First-principles data

Within DFT-r2SCAN, P5S [Pm] is found to have a formation energy per atom of 0.03 eV atom⁻¹.